[DD-RSH-CAM] CoTeCl (P-1), on the lattice of CoSeCl: computed smallest direct gap = 2.083 eV
[TASK] Na3GaI4 (I4/mmm), -3% uniaxial strain along [110]: computed smallest direct gap = 3.004 eV
[r2SCAN+D4] Ba2MgS2Br2 (I4/mmm): computed smallest direct gap = 3.336 eV
[hybrid DFT (HSE06)] Cu3AgNb4O12 (P1), at 5 GPa: computed smallest direct gap = 2.076 eV